Relaxed structures from a DFT study of As on O's site at the threading screw (c-type) dislocation in ZnO (P63mc)

They can include metastable forms and reference structures, such as a clean host or a free molecule. Learned potentials proposed many of the starting structures, and made any amorphous part.

The host after the guest has left (336 O and 336 Zn atoms), relaxed in r2SCAN:
672
Lattice="17.7143 -19.567 2.6031 20.9673 19.567 -2.603 0 0 10.4225" pbc="T T T"
O 27.649 12.125 -1.481
O 18.03 12.13 -1.375
O 24.445 12.133 -1.286
O 16.396 14.933 -1.333
O 21.229 12.133 -1.249
Zn 14.753 10.248 -1.058
O 19.601 14.967 -1.124
O 22.833 14.953 -1.083
Zn 16.392 7.487 -0.851
Zn 27.698 10.244 -0.906
Zn 26.083 7.441 -0.777
Zn 17.997 10.252 -0.783
Zn 16.357 13.019 -0.841
O 21.203 17.761 -0.811
Zn 19.607 7.446 -0.665
Zn 21.226 10.248 -0.666
Zn 24.464 10.248 -0.709
Zn 26.089 13.043 -0.694
Zn 17.985 4.658 -0.579
Zn 22.849 7.447 -0.64
Zn 22.844 13.045 -0.58
Zn 19.602 13.055 -0.624
Zn 24.476 4.647 -0.542
Zn 21.225 4.66 -0.482
Zn 17.947 15.842 -0.495
Zn 21.214 15.834 -0.378
Zn 19.611 1.884 -0.238
Zn 22.842 1.882 -0.231
O 5.131 4.652 -0.105
Zn 1.885 0.899 0.109
Zn 5.12 0.89 0.105
O 8.305 4.777 0.089
Zn 14.585 -0.886 0.184
Zn 27.559 -0.857 0.2
Zn 8.317 0.846 0.196
Zn 37.323 0.898 0.153
O 32.346 1.888 0.177
O 9.768 2.131 0.178
O 34.068 4.674 0.234
Zn 34.067 0.868 0.285
O 9.995 7.463 0.42
Zn 16.342 -3.661 0.517
Zn 26.046 -3.673 0.521
Zn 6.732 3.665 0.506
O 11.452 -4.645 0.622
Zn 30.559 -1.266 0.609
O 11.648 4.65 0.607
O 11.601 10.27 0.566
O 30.947 -4.663 0.698
O 30.823 4.683 0.7
Zn 11.538 1.545 0.758
O 13.215 7.472 0.789
Zn 27.599 -6.593 0.934
Zn 13.127 -3.585 0.86
Zn 9.829 3.927 0.931
Zn 8.284 6.583 0.858
O 29.241 7.463 0.921
O 14.809 10.286 0.923
Zn 29.14 -3.918 0.972
Zn 32.519 3.709 0.964
O 8.278 -4.613 1.097
O 13.443 1.998 1.083
O 14.833 4.701 1.14
O 16.425 7.477 1.127
O 27.63 10.25 1.073
O 16.406 13.105 1.136
Zn 11.567 -6.496 1.248
O 9.955 -1.715 1.21
O 29.237 1.875 1.227
O 27.607 4.662 1.174
Zn 11.54 6.53 1.22
O 26.017 7.454 1.2
O 18.021 10.282 1.194
Zn 30.854 -6.527 1.332
O 32.424 -1.846 1.34
Zn 30.957 0.966 1.313
O 19.611 7.441 1.313
O 22.824 7.443 1.34
O 21.221 10.269 1.312
O 24.425 10.276 1.27
O 26.037 13.092 1.288
Zn 9.952 -9.32 1.388
O 5.097 -4.615 1.416
O 17.99 4.614 1.401
O 24.437 4.614 1.44
Zn 30.922 6.531 1.356
Zn 13.139 9.344 1.388
O 19.619 13.101 1.353
O 22.825 13.088 1.398
Zn 9.972 -3.691 1.515
O 21.211 4.619 1.499
Zn 29.304 9.327 1.546
O 18.002 15.922 1.484
Zn 8.35 -6.511 1.622
O 6.71 -1.813 1.588
O 26.079 1.794 1.625
Zn 29.308 3.787 1.597
Zn 14.728 12.147 1.561
O 21.217 15.895 1.6
Zn 32.395 -3.762 1.73
O 16.35 1.771 1.664
O 19.587 1.808 1.743
O 22.834 1.808 1.75
Zn 13.148 3.83 1.659
Zn 27.682 6.546 1.717
Zn 14.754 6.591 1.658
Zn 16.363 9.354 1.711
O 3.49 -1.811 1.754
O 35.63 -1.774 1.761
Zn 26.059 9.32 1.811
Zn 27.665 12.086 1.759
Zn 17.97 6.522 1.906
Zn 19.595 9.322 1.898
Zn 22.834 9.321 1.934
Zn 17.976 12.136 1.852
Zn 24.451 12.124 1.947
Zn 16.338 14.927 1.852
Zn 6.757 -3.743 2.014
Zn 16.334 3.724 1.996
Zn 26.091 3.724 2.043
Zn 21.213 6.523 2.01
Zn 24.453 6.516 1.952
Zn 21.211 12.121 1.982
O 17.919 -0.993 2.078
O 21.192 -0.981 2.064
O 24.456 -0.985 2.093
O 1.89 0.976 2.091
O 5.143 0.98 2.092
O 37.332 0.985 2.134
Zn 19.583 14.921 2.108
Zn 22.832 14.909 2.147
Zn 3.502 -3.737 2.187
O 14.556 -1.048 2.216
O 27.712 -1.003 2.201
O 8.362 1.011 2.197
Zn 19.582 3.734 2.176
Zn 22.834 3.731 2.187
Zn 8.262 -0.926 2.283
Zn 11.061 -0.639 2.263
Zn 14.631 0.959 2.287
Zn 27.743 0.951 2.256
O 34.099 1.013 2.265
O 19.594 -14.914 2.446
O 19.575 -3.755 2.356
O 22.834 -3.754 2.37
Zn 33.899 -0.961 2.397
Zn 21.21 17.695 2.407
O 16.333 -14.915 2.548
O 21.206 -6.529 2.545
O 16.321 -3.754 2.495
O 26.098 -3.745 2.513
Zn 1.873 -0.954 2.503
Zn 5.121 -0.96 2.451
Zn 37.279 -0.954 2.505
Zn 17.96 0.947 2.451
Zn 21.211 0.95 2.477
Zn 24.476 0.957 2.452
O 6.757 3.754 2.496
O 17.97 -12.13 2.635
O 21.214 -12.119 2.602
O 19.59 -9.326 2.636
O 17.966 -6.53 2.604
O 24.461 -6.531 2.642
O 24.429 -12.077 2.722
O 22.823 -9.306 2.667
O 11.547 1.121 2.701
O 14.73 -12.109 2.823
O 16.356 -9.337 2.755
O 14.727 -6.571 2.815
O 13.078 -3.797 2.848
Zn 16.289 -1.806 2.847
Zn 19.562 -1.831 2.789
Zn 22.817 -1.828 2.801
Zn 3.515 1.826 2.817
O 8.352 6.568 2.834
O 26.078 -9.326 2.858
O 27.696 -6.536 2.91
O 29.335 -3.749 2.92
Zn 26.052 -1.806 2.917
Zn 6.727 1.825 2.921
O 9.954 3.851 2.882
Zn 17.984 -15.883 3.026
Zn 21.215 -15.888 3
O 13.109 -9.315 3.022
Zn 21.202 -4.623 3.05
Zn 35.755 1.809 2.958
O 32.45 3.772 2.955
O 9.995 9.321 3.016
O 11.487 -12.105 3.139
Zn 17.974 -4.622 3.114
Zn 24.44 -4.619 3.126
Zn 5.108 4.633 3.115
Zn 14.759 -15.9 3.206
Zn 19.603 -13.083 3.187
Zn 22.816 -13.082 3.232
Zn 19.599 -7.442 3.222
Zn 22.814 -7.423 3.246
O 11.493 -6.506 3.228
O 31.425 0.485 3.206
Zn 9.823 1.921 3.224
O 11.604 6.499 3.202
Zn 16.378 -13.082 3.294
Zn 17.998 -10.273 3.302
Zn 21.208 -10.26 3.262
Zn 16.396 -7.458 3.349
O 30.931 -6.46 3.319
Zn 14.776 -4.671 3.316
Zn 29.149 -1.814 3.253
O 30.853 6.496 3.338
Zn 24.406 -10.226 3.382
O 9.887 -9.307 3.367
Zn 26.023 -7.441 3.431
Zn 27.621 -4.633 3.414
Zn 13.193 -1.934 3.41
Zn 32.749 1.918 3.411
Zn 8.258 4.685 3.396
Zn 34.155 4.665 3.432
O 13.21 9.297 3.367
Zn 14.777 -10.252 3.492
O 9.767 -3.838 3.484
O 29.25 9.308 3.526
O 14.823 12.116 3.537
Zn 13.165 -13.051 3.552
Zn 27.646 -10.232 3.641
Zn 13.171 -7.446 3.649
O 8.251 -6.546 3.602
O 13.143 3.587 3.627
O 29.188 3.762 3.595
O 14.79 6.463 3.632
Zn 9.929 7.453 3.638
O 32.512 -3.571 3.73
O 27.624 6.527 3.7
O 16.411 9.292 3.688
O 27.633 12.106 3.737
Zn 11.56 -10.251 3.802
Zn 29.253 -7.418 3.751
Zn 11.547 -4.62 3.82
O 26.028 9.315 3.79
Zn 11.542 10.266 3.8
O 18.03 12.115 3.827
O 16.439 14.943 3.825
Zn 30.811 -4.6 3.948
Zn 11.479 4.646 3.861
Zn 30.931 4.623 3.94
O 18.001 6.469 3.884
O 24.427 6.481 3.933
O 19.623 9.294 3.876
O 22.831 9.305 3.913
O 24.443 12.14 3.925
Zn 9.953 -7.451 4.018
O 6.679 -3.648 4.004
O 11.345 -1.376 3.974
O 16.371 3.648 3.973
O 26.03 3.657 4.033
O 21.217 6.485 3.987
Zn 13.124 7.446 4.037
O 21.231 12.126 3.961
Zn 29.311 7.442 4.142
O 19.622 14.947 4.09
O 22.846 14.953 4.128
O 3.465 -3.674 4.166
O 30.307 0.583 4.173
O 19.588 3.68 4.154
O 22.809 3.68 4.166
Zn 14.749 10.249 4.156
O 8.179 -0.792 4.263
O 14.611 0.839 4.286
O 27.457 0.768 4.267
Zn 12.776 1.729 4.346
Zn 28.905 2.033 4.339
Zn 14.689 4.615 4.332
Zn 27.689 10.227 4.315
Zn 16.368 13.037 4.35
Zn 8.275 -4.762 4.381
Zn 9.557 -2.143 4.353
O 5.062 -0.878 4.43
O 34.06 -0.81 4.42
O 17.928 0.89 4.427
O 24.368 0.872 4.43
Zn 27.646 4.718 4.432
Zn 16.349 7.437 4.355
Zn 26.055 7.463 4.442
Zn 17.98 10.237 4.421
O 21.241 17.757 4.391
O 1.857 -0.886 4.482
O 37.313 -0.869 4.487
O 21.169 0.892 4.455
Zn 19.585 7.439 4.541
Zn 21.215 10.242 4.544
Zn 24.451 10.258 4.504
Zn 26.086 13.052 4.519
Zn 5.103 -4.653 4.642
Zn 17.937 4.643 4.633
Zn 22.831 7.448 4.571
Zn 19.6 13.037 4.586
Zn 22.841 13.046 4.632
Zn 32.5 -1.92 4.715
Zn 21.196 4.658 4.728
Zn 24.443 4.652 4.666
Zn 17.973 15.818 4.717
O 16.344 -1.877 4.835
O 19.586 -1.878 4.769
O 22.841 -1.884 4.782
O 3.526 1.875 4.798
Zn 16.238 1.858 4.793
Zn 21.227 15.831 4.828
Zn 6.679 -1.872 4.912
O 26.126 -1.885 4.902
Zn 35.672 -1.855 4.914
O 6.822 1.862 4.905
Zn 25.984 1.868 4.905
O 35.669 1.884 4.95
O 17.974 -15.812 5.006
O 21.223 -15.818 4.981
O 21.216 -4.652 5.03
Zn 3.474 -1.88 4.991
Zn 19.544 1.878 4.962
Zn 22.783 1.88 4.98
O 17.962 -4.651 5.093
O 24.485 -4.655 5.11
O 29.45 -1.922 5.146
O 5.156 4.641 5.098
O 14.725 -15.815 5.187
O 19.602 -13.035 5.166
O 22.839 -13.03 5.213
O 21.219 -10.236 5.241
O 19.596 -7.444 5.201
O 22.844 -7.433 5.225
O 10.149 1.882 5.155
O 16.352 -13.031 5.274
O 17.986 -10.256 5.28
O 16.379 -7.487 5.326
O 14.788 -4.772 5.295
Zn 17.974 -0.888 5.3
Zn 21.213 -0.9 5.29
Zn 24.466 -0.9 5.311
Zn 1.896 0.903 5.322
Zn 5.156 0.892 5.322
Zn 17.997 -17.735 5.444
O 24.454 -10.224 5.358
O 26.091 -7.453 5.406
O 27.748 -4.67 5.383
O 13.324 -2.125 5.384
Zn 27.793 -0.901 5.393
Zn 14.778 -0.843 5.401
Zn 8.498 0.885 5.403
Zn 37.332 0.9 5.374
O 32.507 2.045 5.38
O 8.411 4.65 5.365
O 34.093 4.723 5.414
O 13.115 -13.013 5.53
O 14.732 -10.236 5.471
Zn 34.091 0.874 5.545
O 13.101 -7.456 5.632
Zn 19.599 -3.678 5.588
Zn 22.838 -3.686 5.596
O 10.006 7.444 5.617
Zn 19.608 -14.936 5.678
O 29.348 -7.451 5.73
Zn 16.365 -3.662 5.707
Zn 26.077 -3.678 5.748
Zn 6.748 3.662 5.736
Zn 16.386 -14.934 5.777
Zn 21.211 -12.115 5.834
O 11.496 -10.257 5.783
Zn 17.995 -6.48 5.831
Zn 21.212 -6.478 5.779
O 11.445 -4.643 5.818
O 11.635 4.645 5.833
O 11.6 10.243 5.778
Zn 18.001 -12.132 5.869
Zn 19.604 -9.298 5.868
Zn 22.813 -9.283 5.903
Zn 24.442 -6.478 5.875
O 31.012 -4.637 5.92
O 30.805 4.647 5.93
Zn 24.403 -12.093 5.968
Zn 16.404 -9.333 5.992
O 9.879 -7.46 6.001
Zn 11.553 -1.538 5.966
Zn 30.824 1.374 6.03
O 13.203 7.444 6.013
Zn 14.788 -12.114 6.051
Zn 26.04 -9.303 6.086
Zn 14.813 -6.575 6.067
Zn 27.663 -6.494 6.124
Zn 13.266 -3.92 6.138
Zn 29.294 -3.617 6.096
Zn 9.962 3.587 6.073
Zn 8.335 6.494 6.052
O 29.236 7.473 6.124
O 14.81 10.255 6.133
Zn 32.577 3.819 6.243
Zn 13.167 -9.324 6.253
O 9.647 -1.993 6.296
O 28.979 1.957 6.311
O 14.81 4.616 6.304
O 16.409 7.442 6.332
O 27.648 10.287 6.293
O 16.457 13.008 6.327
Zn 11.563 -12.128 6.377
Zn 11.555 -6.521 6.431
O 8.259 -4.692 6.356
O 13.133 1.718 6.415
O 27.599 4.691 6.409
O 26.021 7.474 6.42
O 18.032 10.236 6.398
Zn 11.525 6.499 6.457
O 19.617 7.43 6.521
O 21.231 10.264 6.523
O 24.434 10.285 6.483
O 26.057 13.107 6.498
Zn 9.955 -9.33 6.599
Zn 30.856 -6.489 6.567
O 5.1 -4.606 6.622
O 32.584 -1.762 6.649
O 17.988 4.619 6.617
O 24.433 4.619 6.646
Zn 30.907 6.524 6.551
O 22.828 7.445 6.551
Zn 13.14 9.32 6.597
O 19.636 13.083 6.566
O 22.841 13.09 6.61
Zn 13.118 3.695 6.722
O 21.214 4.62 6.708
O 18.038 15.901 6.704
O 16.374 1.815 6.79
Zn 14.741 6.513 6.831
Zn 29.311 9.336 6.758
Zn 14.746 12.122 6.754
O 21.246 15.893 6.807
Zn 8.339 -6.582 6.872
Zn 9.947 -3.823 6.872
Zn 32.458 -3.766 6.945
O 6.742 -1.767 6.885
O 35.752 -1.81 6.91
O 19.584 1.815 6.945
O 26.038 1.782 6.885
Zn 29.276 3.796 6.895
Zn 16.363 9.321 6.912
O 3.507 -1.805 6.973
O 22.816 1.811 6.962
Zn 27.683 6.574 6.952
Zn 26.075 9.345 7.025
Zn 17.97 6.525 7.115
Zn 19.613 9.305 7.112
Zn 22.847 9.322 7.146
Zn 18.017 12.075 7.069
Zn 16.454 14.787 7.115
Zn 6.759 -3.72 7.215
Zn 16.332 3.745 7.218
Zn 21.22 6.521 7.221
Zn 24.459 6.521 7.164
Zn 21.234 12.115 7.194
Zn 24.475 12.135 7.157
O 17.95 -0.981 7.288
O 21.207 -0.979 7.273
O 24.467 -0.993 7.296
O 1.894 0.981 7.305
O 5.168 0.994 7.305
Zn 26.083 3.724 7.25
Zn 19.627 14.902 7.317
O 17.973 -17.683 7.426
Zn 3.51 -3.732 7.404
O 27.8 -1.07 7.413
O 14.731 -1.01 7.402
O 8.531 1.049 7.437
O 37.31 0.985 7.359
Zn 19.585 3.738 7.38
Zn 22.836 3.734 7.4
Zn 22.863 14.913 7.358
Zn 8.465 -0.958 7.506
Zn 12.027 0.647 7.471
Zn 14.825 0.928 7.489
Zn 27.717 0.926 7.486
O 34.041 1.014 7.537
O 19.588 -3.752 7.569
O 22.839 -3.763 7.576
Zn 31.387 -0.652 7.582
Zn 17.963 0.959 7.648
Zn 21.256 17.685 7.632
O 19.607 -14.915 7.658
O 16.338 -3.754 7.698
O 26.089 -3.777 7.728
Zn 37.352 -0.955 7.73
Zn 1.896 -0.949 7.72
Zn 5.137 -0.945 7.678
Zn 34.22 -0.938 7.673
Zn 24.435 0.943 7.677
Zn 21.198 0.95 7.689
O 6.769 3.753 7.715
O 16.347 -14.906 7.758
O 17.978 -12.129 7.848
O 21.227 -12.129 7.813
O 19.596 -9.331 7.847
O 17.972 -6.536 7.812
O 21.212 -6.538 7.757
O 24.465 -12.132 7.942
O 22.834 -9.329 7.88
O 24.456 -6.545 7.854
O 11.545 -1.116 7.908
O 14.742 -12.093 8.03
O 16.363 -9.334 7.969
O 14.745 -6.563 8.044
Zn 19.584 -1.828 8.004
Zn 22.828 -1.838 8.006
O 30.862 1.094 8.026
Zn 3.53 1.833 8.02
O 8.363 6.569 8.028
O 26.075 -9.357 8.061
O 27.685 -6.604 8.096
O 29.314 -3.886 8.069
O 13.14 -3.847 8.09
Zn 16.369 -1.823 8.121
Zn 26.072 -1.831 8.075
Zn 6.802 1.807 8.069
O 10.012 3.798 8.062
Zn 17.993 -15.878 8.238
Zn 21.23 -15.887 8.21
O 13.107 -9.312 8.232
Zn 35.728 1.841 8.171
O 32.487 3.798 8.213
O 9.983 9.309 8.227
Zn 17.991 -4.629 8.315
Zn 21.21 -4.631 8.262
Zn 5.119 4.621 8.338
Zn 14.763 -15.881 8.395
Zn 19.61 -13.084 8.401
Zn 22.826 -13.096 8.447
O 11.484 -12.104 8.359
Zn 19.603 -7.447 8.433
O 11.492 -6.491 8.414
Zn 24.432 -4.634 8.351
Zn 13.271 -1.916 8.428
O 11.6 6.507 8.438
Zn 16.383 -13.076 8.507
Zn 18.003 -10.274 8.517
Zn 21.212 -10.269 8.475
Zn 22.815 -7.443 8.458
O 30.927 -6.509 8.545
Zn 8.316 4.672 8.532
O 30.848 6.501 8.531
Zn 24.417 -10.27 8.587
O 9.889 -9.286 8.579
Zn 16.412 -7.463 8.575
Zn 26.013 -7.475 8.632
Zn 14.838 -4.677 8.602
Zn 27.612 -4.706 8.588
Zn 29.118 -2.015 8.557
Zn 9.897 1.937 8.626
Zn 32.553 1.888 8.598
O 13.21 9.307 8.578
Zn 14.78 -10.241 8.707
O 13.322 3.839 8.692
Zn 34.186 4.671 8.68
O 29.252 9.304 8.737
O 14.825 12.111 8.738
Zn 13.181 -13.022 8.772
Zn 27.643 -10.258 8.848
O 8.304 -6.454 8.846
O 9.951 -3.58 8.841
O 14.842 6.549 8.811
Zn 13.169 -7.44 8.85
O 32.662 -3.857 8.888
O 29.263 3.614 8.871
O 27.653 6.476 8.928
Zn 9.922 7.444 8.859
O 16.429 9.326 8.892
Zn 11.556 -10.244 9.017
Zn 29.245 -7.444 8.966
Zn 11.545 4.624 9.032
O 26.044 9.303 9.002
Zn 11.533 10.243 9.008
Zn 11.616 -4.636 9.072
Zn 30.843 -4.615 9.129
O 30.997 -1.595 9.132
Zn 30.938 4.638 9.142
O 18.02 6.482 9.097
O 24.441 6.477 9.143
O 19.631 9.301 9.091
O 22.838 9.305 9.125
O 6.719 -3.642 9.193
O 11.742 1.375 9.186
O 16.409 3.651 9.207
O 26.052 3.655 9.231
O 21.231 6.487 9.199
Zn 13.14 7.453 9.229
Zn 9.971 -7.434 9.251
O 3.499 -3.673 9.382
O 19.621 3.679 9.36
O 22.835 3.681 9.379
Zn 29.317 7.441 9.365
Zn 8.405 -4.605 9.547
O 8.481 -0.838 9.505
O 14.905 0.793 9.469
O 27.701 0.813 9.494
Zn 6.743 -7.426 9.568
Zn 10.327 -1.723 9.564
O 34.18 -0.855 9.644
O 18.022 0.879 9.627
Zn 29.432 1.761 9.566
Zn 13.53 2.145 9.562
Zn 27.718 4.628 9.619
Zn 14.816 4.765 9.588
O 1.9 -0.895 9.699
O 5.154 -0.889 9.654
O 37.354 -0.886 9.709
O 21.224 0.892 9.668
O 24.45 0.887 9.654
Zn 32.757 -2.161 9.82
Zn 5.154 -4.636 9.855
Zn 6.852 -1.853 10.014
O 19.547 -1.877 9.985
O 22.794 -1.886 9.987
O 3.504 1.877 10.001
O 16.258 -1.863 10.105
O 26.003 -1.895 10.059
O 6.746 1.878 10.057
Zn 16.408 1.874 10.114
Zn 26.118 1.864 10.059
O 17.975 -15.808 10.217
O 21.227 -15.812 10.189
O 21.191 -4.653 10.241
Zn 3.54 -1.875 10.195
Zn 35.758 -1.901 10.213
O 35.661 1.883 10.151
O 24.446 -4.663 10.33
O 17.929 -4.645 10.298
O 14.728 -15.798 10.379
O 19.595 -13.031 10.378
O 22.832 -13.042 10.425
O 19.574 -7.44 10.412
O 22.821 -7.441 10.435
O 12.928 -1.882 10.359
O 16.35 -13.025 10.486
O 17.968 -10.24 10.495
O 21.206 -10.239 10.452
O 28.937 -2.205 10.52
Zn 17.926 -0.891 10.518
Zn 21.176 -0.899 10.504
Zn 24.393 -0.888 10.53
Zn 17.993 -17.731 10.65
O 24.433 -10.247 10.563
O 26.038 -7.507 10.61
O 16.336 -7.442 10.55
O 27.615 -4.806 10.566
O 14.675 -4.65 10.572
O 13.122 -13.01 10.75
O 14.726 -10.226 10.684
O 13.084 -7.446 10.83
Zn 19.574 -3.679 10.799
Zn 22.811 -3.684 10.812
Zn 19.611 -14.934 10.889
Zn 16.39 -14.929 10.989
Zn 21.21 -12.118 11.046
O 11.494 -10.25 10.994
O 29.32 -7.472 10.951
Zn 17.979 -6.472 11.049
Zn 21.197 -6.479 10.99
Zn 17.997 -12.12 11.08
Zn 19.596 -9.295 11.08
Zn 22.805 -9.291 11.111
Zn 24.422 -6.486 11.082
Zn 24.406 -12.117 11.167
Zn 16.386 -9.299 11.202
O 9.888 -7.445 11.226
Zn 14.791 -12.101 11.267
Zn 26.015 -9.345 11.301
Zn 14.756 -6.492 11.263
Zn 13.162 -9.306 11.464
Zn 11.559 -12.125 11.58
O 17.967 -17.685 12.63
